Calculated properties

Q: What does HSE06 give for interstitial O near the a-Al2O3/a-InGaZnO4 interface (amorphous InGaZnO4 layer, 4.4 Å away from interface 1, bonded to 2 oxygen when the charge is +2, and to 2 gallium and 1 zinc when it is -2) (remark: one site in one model; the defect moves or rebonds away from this site)?
A: The total spin magnetization in charge state -1 is 1 μB, the distance from the O atom to its nearest bonded neighbor, Ga, in the -1 charge state is 1.825 Å, the IAO atomic charge of O for the defect in charge state -1 is -0.92 e and the maximum on-site spin moment from Hirshfeld partitioning, on O, charge state -1 is 0.51 μB.

Task: estimate the HSE06 result for substitutional N on the O site near the interface of SiO2 on the polar faces of Al0.25Ga0.75N (1.1 Å on the a-SiO2 side of interface 1, Al0.25Ga0.75N(0001) metal face, at a site bonded to 1 Al + 1 Si) (remark: one site in one model).
Answer: total spin magnetization in charge state +1 0.00 μB, distance from the N atom to its nearest bonded neighbor, O, in the +1 charge state 1.468 Å and IAO atomic charge of N for the defect in charge state +1 -0.58 e

Task: estimate the HSE06 result for a silicon monovacancy near the interface of Si2N2O with the (001) face of silicon (5.0 Å from interface 2 into the Si, bonded to 4 Si atoms) (remark: one site in one model).
Answer: total spin magnetization in charge state 0 0.00 μB and minimum silicon–silicon separation across the vacancy in the 0 charge state 2.67 Å

Q: What does HSE06 give for a Si dangling bond (backed by two C and one N) with added S near the interface of nitrided SiO2 on 4H-SiC(11-20) (0.7 Å into the 4H-SiC from interface 2) (remark: one site in one model)?
A: The total spin magnetization in charge state -1 is 0.00 μB, the distance from the S atom to its nearest bonded neighbor, Si, in the -1 charge state is 1.984 Å and the IAO atomic charge of S for the defect in charge state -1 is -0.67 e.